Simulation summary

Task: estimate the DFT (r2SCAN) result for a Mo interstitial in InAlP2 (P-4m2, no. 115).
Answer: distance from the Mo atom to its nearest neighbour, P (charge +3) 2.67 Å, distance from the Mo atom to its nearest neighbour, Al (charge +2) 2.61 Å, distance from the Mo atom to its nearest neighbour, Al (charge +1) 2.56 Å and distance from the Mo atom to its nearest neighbour, Al (charge 0) 2.55 Å